DFT results

La4NbAs2Te in P2/m, monoclinic | HSE06 (remark: doubtful: the run may have ended in a false, metastable or unconverged electronic or spin state) | lowest zone-center optical phonon frequency (negative if imaginary): -88.15 cm⁻¹